rev-vdW-DF2 gives the bond-breaking step MoF6* → MoF5* + F* on hydrogen-precovered molybdenum (110), 5.3 H nm⁻² (slab cell with a surface area of 1.12 nm²) (remark: this method missed its lab check on clean surfaces' barriers; any barrier to entering the layer is left out; DFT didn't follow the whole path; the saddle is mainly another motion than the bond's breaking; further bonds break past the saddle) a transition-state energy relative to the gas-phase reactant of -2.15 eV.
optB88-vdW//rev-vdW-DF2 gives the reaction Ru(cymene)(chd)* → Ru(cyclo[C(C(CH3)2)CHCHC(CH3)CHCH])(chd)* + H* on Ru(0001) precovered with 5.0 H per nm² (1.59 nm² cell, chd: 1,3-cyclohexadiene, cymene: p-cymene) (remark: the same calculation in rev-vdW-DF2 missed its lab check on clean surfaces' barriers; the search may have missed a lower arrangement of the layer; any barrier to entering the layer is left out) a transition-state energy relative to the gas-phase reactant of -1.28 eV.